{"formula": "orthorhombic AuSi", "sg": "Cmcm", "xc": "r2SCAN", "cell volume per atom [Å3/atom]": 17.9}
{"formula": "elpasolite cesium sodium yttrium fluoride", "xc": "HSE06", "cell volume per atom [Å3/atom]": 18.9}